DFT (LDA) predicts that Pd5Ag [C2/m] (+1% biaxial strain in the (001) plane) has a mean density of states in a window of roughly ±0.2 eV centred on EF of 1.665 states/eV per atom, an E(ε) − E(0) of 3.077 meV atom⁻¹ and an average in-plane normal stress (+ tensile, − compressive) of 3.205 GPa. LAK predicts that Ta2Nb2CN3 [Cm] (-2% uniaxial strain along [100]) has a calculated E_gap of 0.00 eV. DFT (LDA) predicts that GeSbTe3 [P21/m] (remark: doubtful) has a mean density of states in a window of roughly ±0.2 eV centred on EF of 0.579 states/eV per atom. HSE06+D3(BJ) gives C₁₂H₁₂CrO₆ [R3, no. 146] (pressurized to 1.5 GPa) a lowest ω_opt(Γ) (< 0 if imaginary) of 83.79 cm^-1. vdW-DF2 predicts that Cd2GaBiO6 [R3] has a bulk modulus B of 109 GPa. r²SCAN+D3(BJ) predicts that ZrS₂ [P6₃mc, no. 186] (+0.5% biaxial strain parallel to (0001)) has an atomic volume of 23.1 Å³/atom. MACE-MPA-0 (machine-learned potential) gives Zr₅Se₄ [I4/m, no. 87] a bulk modulus B of 85 GPa. rMS-RPBEl gives SrMoSe₃ [Pm3̄m, no. 221] an atomic volume of 25.4 Å³/atom. MACE-MPA-0 (machine-learned potential) predicts that LaGaN₂ [P3₁21, no. 152] (-3.6% strain applied along the [0001] axis) has an atomic volume of 15.2 Å³/atom. HSE06+D3 predicts that C₂H₆Hg₂O₆S₂ [C2/c, no. 15] (pressurized to 6 GPa) has an atomic volume of 10.5 Å³/atom. DFT-PBEsol predicts that Sr₂PtNiO₆ [R3̄, no. 148] (-0.5% biaxial strain parallel to (112̄0)) has a mean density of states in a window of roughly ±0.2 eV centred on EF of 0.560 states/eV per atom, an E(ε) − E(0) of 0.432 meV atom⁻¹ and an average in-plane normal stress (+ tensile, − compressive) of -1.073 GPa. DFT (LDA) predicts that NbSn₄S₆Se₄ [P3m1, no. 156] (under +1.2% shear between [112̄0] and [11̄00]) has a mean density of states in a window of roughly ±0.4 eV centred on EF of 0.197 states/eV per atom. PBEsol+DMFT gives Ti₂AlN [P6₃/mmc, no. 194] (-1.6% strain applied along the [0001] axis) a maximum long-time d-shell magnetic moment in the paramagnetic phase of 0.093 μB, a largest instantaneous d-shell magnetic moment of 1.554 μB and a quasiparticle mass renormalisation of 1.163. MACE-MPA-0 (machine-learned potential) predicts that Ag₃Pd₅ [Imm2, no. 44] has a heat of formation of -0.03 eV/atom. DFT-PBEsol gives TlPbBr3 [I4/mcm] a hole conductivity effective mass (directional harmonic mean) of 0.227 m0 and a relative energy E_rel (reference: Pnma structure) of 63.84 meV atom⁻¹. DFT-PBEsol gives Cd₃Zn₃S₄Se₂ [C2/m, no. 12] an atomic volume of 18.9 Å³/atom. SCAN gives LiAlSe₂ [Aem2, no. 39] an atomic volume of 23.2 Å³/atom. MACE-MPA-0 (machine-learned potential) gives Ni₇Ge₂Si₂ [P3m1, no. 156] a bulk modulus B of 163 GPa. hybrid DFT (HSE06) gives Cs2Sr2STe2 [C2/m] an atomic volume of 47.4 Å³/atom. DFT (r2SCAN) predicts that WTeO₆ [P6/mmm, no. 191] (+2.4% biaxial strain parallel to (112̄0)) (remark: doubtful) has an E(ε) − E(0) of 22.97 meV atom⁻¹. r²SCAN+D3(BJ) gives Ti₂SiMoC₄ [C2/m, no. 12] an atomic volume of 9.6 Å³/atom. r²SCAN-L predicts that HgMg₇S₆Se₂ [P3m1, no. 156] has a hole conductivity effective mass (directional harmonic mean) of 0.605 m0. GLLB-SC predicts that PbGeSi₄N₈ [Pm, no. 6] (remark: doubtful) has a hole conductivity effective mass (directional harmonic mean) of 2.068 m0. DFT-PBEsol gives Co₆PtPd [P4/mmm, no. 123] (+1.2% strain applied along the [110] axis) a mean ε_trans of -0.331 %.